Computed values

Task: estimate the r2SCAN-D4//ωB97X-D3(BJ) result for the gas-phase dissociative ionization e⁻ + BF2Cl → BFCl⁺ + F + 2 e⁻ (remark: not checked against measurements).
Answer: thermochemical threshold energy at 0 K 15.07 eV

Task: estimate the r2SCAN result for a Zn atom (bonded to 4 O; to 5 O without the defect; 2.88 Å from the defect) at an O vacancy holding one H (charge +1; as H on metal; the missing O was bonded to 1 Ga and 3 Zn; nearest metals Zn at 1.7 Å, Zn at 1.9 Å, Zn at 2.2 Å, Ga at 2.9 Å and Zn at 2.9 Å) in amorphous mixed oxide of indium, gallium and zinc in the atomic proportions 1:3:6 (remark: such values missed their lab check; a learned potential made the glass).
Answer: quadrupole coupling C_Q of ⁶⁷Zn 45.1 MHz and field-gradient asymmetry η 0.28

Q: What does HSE06 on r2SCAN+rVV10 geometries give for a free-standing (101) film of 6 cation layers cut from polar orthorhombic (Pca21) ZrO2 (polar axis c, with 1 × (F⁻ added on the positive face and O replaced by F on the negative face) per 37 Å² cell) (remark: not checked against measurements; the k-mesh can miss a band edge)?
A: The ionisation energy (polarization's positive face) is 7.45 eV, the ionisation energy (polarization's negative face) is 8.25 eV, the electron affinity (polarization's positive face) is 2.26 eV, the electron affinity (polarization's negative face) is 3.06 eV and the calculated band gap (counting any surface states) is 5.2 eV.

Task: estimate the LDA on r2SCAN+rVV10 geometries result for a free-standing (110) film of 11 cation layers cut from zinc blende (F-43m) GaN (bare slab, Miller indices for a 4.5 × 4.5 × 4.5 Å cell) (remark: not checked against measurements).
Answer: surface energy (mean of both faces) 2.1 J/m², energy relative to the bulk wurtzite (P63mc) phase 356.1 meV per cation, energy of the crystal that it was cut from relative to the bulk wurtzite (P63mc) phase 11.4 meV per cation and magnitude of the difference between its faces' vacuum levels 0.00 eV

Q: What does PBEsol give for randomly distributed substitutional O on C sites in titanium(IV) carbide in Fm3̄m (12.0 defects per 100 lattice sites, i.e. 24% of the C sublattice)?
A: The root-mean-square displacement of the atoms from their lattice sites is 0.05 Å and the largest principal strain against the perfect crystal at equal volume (in any cell, uncertain by up to 2 points) is 0.1 %.

Task: estimate the HSE06 ΔSCF on r2SCAN geometries result for a pair made of germanium replacing silicon and a vacancy on the oxygen sublattice (Ge_Si–V_O) in α-quartz silicon(IV) oxide (charge 0, atom: Si with 3 O at 1.60 to 1.62 Å and 1 Ge at 2.45 Å, 1.4 Å from the defect) (remark: such values missed their lab check; the frozen core may make Si's shifts 10 to 20% too large).
Answer: core-level Si 2p binding-energy shift (relative to the perfect crystal) -0.11 eV

Q: What does ωB97M(2)//PBE0-D3(BJ) give for the gas-phase reaction Zr(SiH3)(NMe2)3 → Zr(NMe2)3 + SiH3 (remark: not checked against measurements)?
A: The bond dissociation enthalpy at 298 K is 283.0 kJ/mol.

Task: estimate the LAK on r2SCAN geometries result for an In atom (bonded to 5 O; 2.89 Å from the defect) at an O vacancy holding one H (charge +1; as H on metal; the missing O was bonded to 1 In, 1 Ga and 2 Zn; nearest metals Zn at 2.0 Å, Zn at 2.0 Å, Ga at 2.2 Å, In at 2.9 Å and Zn at 3.1 Å) in amorphous In-Ga-Zn oxide (In:Ga:Zn = 2:1:2) (remark: such values missed their lab check, which had only other elements; a learned potential made the glass; includes a lasting rearrangement of the glass).
Answer: quadrupole coupling C_Q of ¹¹⁵In 222 MHz

Task: estimate the r2SCAN ΔSCF on r2SCAN+rVV10 geometries result for a surface Ir atom (bonded to H and 9 Ir, and to C and B of the adsorbate; 0.1 Å above the adsorbate-free surface's top heavy atom) beside reacted BMe3 (split into C2H6B (on Ir) and CH3 (on Ir)) on clean Ir(111) (at a coverage of 0.98/nm²) (remark: its lab check passed, but had no case like this; other products may be lower).
Answer: core-level Ir 4f7/2 binding energy (from the Fermi level, calibrated to one measured line) 60.66 eV, core-level Ir 4f7/2 binding-energy shift (relative to the substrate's own line) -0.15 eV, initial-state part of the Ir 4f7/2 shift (relative to the substrate's own line) -0.18 eV and final-state (screening) part of the Ir 4f7/2 shift (relative to the substrate's own line) 0.03 eV

Q: What does PBEsol give for anti-site disordering in trititanium aluminide in P6₃/mmc (degree of long-range order η = 0.75, 1 for perfect order, 0 for a random alloy)?
A: The shortest distance from Al to the nearest Al is 2.77 Å, the shortest distance from Al to the nearest Ti is 2.76 Å and the shortest distance from Ti to the nearest Ti is 2.72 Å.

Q: What does r2SCAN give for an O atom (bonded to 3 Ga; 2.31 Å from the defect) at interstitial H (charge -1; as a hydroxyl; nearest metals Ga at 2.4 Å, Ga at 2.7 Å, In at 2.7 Å, Ga at 2.9 Å and Ga at 3.6 Å) in amorphous In-Ga-O with In:Ga = 1:5 (remark: not checked against measurements; a learned potential made the glass; metals trap two of the electrons, and in HSE06 such forms are almost never as stable as charge +1; includes a lasting rearrangement of the glass; without the cell's charged background, about 0.2 eV higher per unit of positive charge; with the core hole its sign may differ)?
A: The initial-state O 1s binding-energy shift (relative to its element's mean in the defect-free film) is 0.22 eV and the initial-state O 1s binding-energy shift (relative to the same atom without the defect) is 0.45 eV.

Task: estimate the LAK + Landauer transport result for the Σ41 (443)[1-10] symmetric tilt grain boundary in CsCl-type RhAl (remark: the same calculation in r2SCAN missed its lab check on pure metals' clean boundaries; a lower structure may exist; may not be converged).
Answer: specific resistance 4.17 fΩ m², mean electron reflection probability 62.9 % and Landauer conductance per area 0.1509 ×10¹⁵ S/m²

Q: What does optB88-vdW//rev-vdW-DF2 give for the reaction Ru(PhEt)(chd)* → Ru(cyclo[C(CHCH3)CHCHCHCHCH])(chd)* + H* on Ru(0001) precovered with 0.6 PhEt per nm² (1.59 nm² cell, PhEt: ethylbenzene, chd: 1,3-cyclohexadiene) (remark: the same calculation in rev-vdW-DF2 missed its lab check on clean surfaces' barriers; any barrier to entering the layer is left out)?
A: The energy of the transition state relative to the gas-phase reactant is -1.22 eV.

Q: What does transition-state theory on r2SCAN+rVV10 give for the reaction N-H* + Ta(NMe2)5 → N-Ta(NMe2)4* + HNMe2 (Ta(NMe2)5 = pentakis(dimethylamido)tantalum) on a-Si₃N₄ with 4.3 NH₂/nm² and 4.3 NH/nm² (in-plane cell area 1.16 nm², pressure of the gas 10 Pa) (remark: this method missed its lab check on sticking probabilities; its edge-sharing tetrahedra may be unusually reactive; one patch of a glass that a learned potential made; the slab has a lower form)?
A: The log10 of the net rate per site in s⁻¹, ignoring competing reactions (150 °C) is 1.2, the log10 of the net rate per site in s⁻¹, ignoring competing reactions (250 °C) is 0.3, the log10 of the net rate per site in s⁻¹, ignoring competing reactions (350 °C) is -0.3 and the log10 of the net rate per site in s⁻¹, ignoring competing reactions (450 °C) is -0.7.

Task: estimate the r2SCAN+rVV10 result for WF6 adsorbed on bare TiN(100) slab (A = 1.16 nm² per cell) (remark: not checked against measurements).
Answer: molecular adsorption energy (negative if bound) -3.66 eV

Q: What does DD-PBE0 on HSE06 geometries give for Cd on Si's site in diamond cubic Si in Fd-3m (charge -1, spin 1/2, about Cs symmetry, nucleus: Si with 4 Si at 2.35 to 2.36 Å, 6.07 Å from the atom with the most spin, mean of 2 alike) (remark: sensitive to the k-mesh)?
A: The net spin on the atom (in its Voronoi cell) is 0.026 electrons.